DFT results

When an In atom (bonded to 6 O; 3.83 Å from the defect) at an O vacancy holding one H (charge +1; as H on metal; the missing O was bonded to 1 In, 1 Ga and 2 Zn; nearest metals Ga at 2.0 Å, Zn at 2.2 Å, Zn at 2.4 Å, In at 3.0 Å and Ga at 3.1 Å) in InGaZnO₄ (amorphous) is calculated with HSE06 on r2SCAN geometries (remark: such values missed their lab check, which had only other elements; a learned potential made the glass), the quadrupole coupling C_Q of ¹¹⁵In is 169 MHz.